Formula & Case & Functional & Remark & O 1s binding energy shift scatter (1σ, 8 sites) [eV] \\
\hline
amorphous InGaZnO4 of low density (4.75 g/cm³) & hydroxyl's O at an O vacancy holding two H (charge +2) & r2SCAN ΔSCF & a learned potential made the glass; some sites include a lasting rearrangement of the glass & 0.27 \\